DFT results

r2SCAN gives A-type lanthanum oxide a lattice constant a of 3.935 Å, a lattice constant c of 6.126 Å, a density of 6.584 g/cm³, a mean distance to the nearest neighbour of 2.438 Å and a mean distance from La to its 7 nearest neighbours of 2.533 Å. When La2O3 (P-3m1) is measured, a = 3.95, c = 6.15 Å (La2O3 type) and the density is 6.51 g/cm³ (hexagonal, X-ray).